Compound  Space group  Functional  Remark  ΔEf [eV/atom]
Pt3S4Se2  C2/m  r²SCAN+rVV10  doubtful: it includes the strain energy of another functional's geometry  -0.49
CuAu3Ag8  C2/m  PBEsol  -  -0.01
Na2H6PtO6  No. 147  optB86b-vdW  doubtful: it includes the strain energy of another functional's geometry  -1.19
Ga2AlB2N5  Imm2  optB88-vdW  -  -0.89
Mn2PtNi9  No. 164  r2SCAN  -  -0.15
Ga6N2PAs3  P3m1  PBEsol  -  -0.15
Al4As2PSb  No. 82  PBEsol  -  -0.37
Rb2In2SiGe3O12  P1  r²SCAN+D3(BJ)  doubtful: it includes the strain energy of another functional's geometry  -2.09
Na6OTe2  No. 164  r2SCAN  -  -1.18
TaNi2Cu  No. 47  SCAN  doubtful: it includes the strain energy of another functional's geometry  -0.11
GaAl3AsSb3  R3m  optB88-vdW  doubtful: it includes the strain energy of another functional's geometry  -0.27
SrCaAg2P2  No. 164  r2SCAN  -  -0.87
K2Sb2SSe3  No. 1  HSE06  -  -0.78
CaY2GeO6  No. 148  r2SCAN  -  -3.10
La2ZrNbGe2  No. 71  PBEsol  -  -0.63
Sc3Pd2Cu  No. 123  HSE06  doubtful: it includes the strain energy of another functional's geometry  -0.80
LaPtSi3  No. 107  r²SCAN+SOC  -  -0.88
YZnSn2  No. 129  HSE06  -  -0.51
ordered In0.4Al0.6N  No. 160  r2SCAN  -  -0.88
ZrPtGa5  No. 123  PET-OMat-S (machine-learned potential)  -  -0.49
TaW2N3  No. 155  PET-OMAD-S (machine-learned potential)  -  -0.68
Mg2Cd3HgTe6  P3m1  r2SCAN  -  -0.67
KGaH2  No. 63  r2SCAN  -  -0.30
Pt3TeSe5  No. 156  LDA  doubtful: it includes the strain energy of another functional's geometry  -0.38